Computed values

[r2SCAN+rVV10] TlSnSbBr6 (space group P42nm, no. 102): mean atomic volume = 36.8 Å3/atom
[r2SCAN+rVV10] BaLaCuTeSe2 (space group Pnma, no. 62): mean atomic volume = 27.9 Å3/atom